With HSE06 ΔSCF on r2SCAN geometries, we obtain for the Mg_{Si}–P_{Si} complex in 4H-SiC (4H polytype, charge -1, on the Si site with 4 C at 1.88 to 1.89 Å, atom: Mg with 4 C at 2.07 to 2.11 Å, part of the defect) (remark: such values missed their lab check, which had only other elements; the frozen core may make Mg's shifts 10 to 20% too large) a Mg 2p core-level binding energy shift relative to substitutional Mg on the Si site in charge state -2 of 0.49 eV.